structurally distorted (100)-oriented cubic TaN with a bare surface, surface Ta atom (bonded to 5 N, and to As of the adsorbate; 0.6 Å below the adsorbate-free surface's top heavy atom; one of 2 alike) beside reacted AsH3 (split into AsH2 (on Ta) and H (on Ta)), coverage 0.65 × 10¹⁴ cm⁻²
functional: r²SCAN ΔSCF on r²SCAN+rVV10 geometries
remark: its lab check passed, but had no case like this; the thin slab distorts; the surface is metastable, as it has a lower form; the slab is probably too thin, so it may be 0.4 eV off; other products may be lower
XPS chemical shift of Ta 4f7/2 from the substrate component: -0.30 eV
Ta 4f7/2 BE shift from the substrate line (initial-state part only): -0.40 eV
final-state contribution to the Ta 4f7/2 core-level shift relative to the substrate peak: 0.10 eV